Calculated properties

* PtNi2CuTi4 (space group P4mm), on the lattice of PtNi2CuAl4: r²SCAN mean nearest-neighbour distance 2.524 Å, avg. 1NN shell distance (Ti site) 2.705 Å
* In2Au6Ge (space group C2/m), keeping the Au6In2Ag lattice: GGA-PBEsol mean nearest-neighbour distance 2.844 Å, ⟨d⟩ from the Ge site to its 10 NNs 2.877 Å
* TiInCu2NaSe4 (space group P-42m), keeping the Cu2AgInTiSe4 lattice: HSE mean nearest-neighbour distance 2.517 Å, ⟨d⟩ from the Na site to its 4 NNs 2.823 Å
* Al2NaS3I (space group Cm), keeping the AgAl2S3I lattice: HSE mean nearest-neighbour distance 2.327 Å, ⟨d⟩ from the Na site to its 4 NNs 2.710 Å
* Mg2Lu3In (space group Cmmm), on the lattice of Mg2La3In: GGA-PBEsol mean nearest-neighbour distance 3.336 Å, avg. 1NN shell distance (Lu site) 3.476 Å
* Ga3AgBa (space group I4mm), applied [001]–[100] shear of +2.25%: r²SCAN mean nearest-neighbour distance 2.825 Å, min. Ga–1NN distance 2.663 Å, first-shell Ga bond distance (max.) 2.717 Å
* Nb6MoPd (space group I4/mmm), -1.5% biaxial strain in the (110) plane, other dimensions held: r²SCAN mean nearest-neighbour distance 2.783 Å, min. Pd–1NN distance 2.783 Å, first-shell Pd bond distance (max.) 2.783 Å
* Sc8AsP3Te4 (space group R-3m), keeping the Sc8AsP3Se4 lattice: r²SCAN mean nearest-neighbour distance 2.636 Å, ⟨d⟩ from the Te site to its 6 NNs 2.857 Å
* Al6InP6Sb (space group R3m), keeping the GaAl6P6Sb lattice: r²SCAN mean nearest-neighbour distance 2.370 Å, ⟨d⟩ from the In site to its 4 NNs 2.483 Å
* GeSeTe, sheet: r2SCAN+rVV10 mean nearest-neighbour distance 2.652 Å, lattice parameter a 3.688 Å, ⟨d⟩ from the Ge site to its 6 NNs 2.691 Å
* Na2SiN2 (space group C2/m), keeping the Na2CN2 lattice: GGA-PBEsol mean nearest-neighbour distance 1.828 Å, ⟨d⟩ from the Si site to its 2 NNs 1.584 Å
* TaLu6O12 (space group R-3), keeping the Sc6TaO12 lattice: GGA-PBEsol mean nearest-neighbour distance 2.033 Å, ⟨d⟩ from the Lu site to its 6 NNs 2.155 Å